Compound, Space group, System, Functional, Remark, "Nearest-neighbour Zn–B distance, charge state -1 [Å]", "Nearest-neighbour Zn–B distance, charge state -2 [Å]", "Nearest-neighbour Zn–B distance, charge state -4 [Å]"
Al7BN8, Cm, "interstitial Zn, an ordered alloy", DD-RSH-CAM, this charge state isn't settled, 1.95, 1.93, 1.92